Crystal, Symmetry, Functional, Result
tetragonal InAu2, "I4/mmm, tetragonal", MACE-MPA-0 (machine-learned potential), C44 16.27 GPa; Poisson's ratio (Voigt–Reuss–Hill average) 0.417; longitudinal wave speed cL in a polycrystal 2.832 km s⁻¹; transverse sound velocity vt of the polycrystalline aggregate 1.066 km s⁻¹; Debye temperature from elastic constants 132.7 K
NiAu3, P4/mmm, GGA-PBEsol, (ρλ)_ab 10.05 10⁻¹⁶ Ω m²; ρ × λ parallel to the c axis 10.07 10⁻¹⁶ Ω m²